DFT results

- LiBaGaP2 (space group C2/m): GGA-PBEsol electron band mass 0.36 mₑ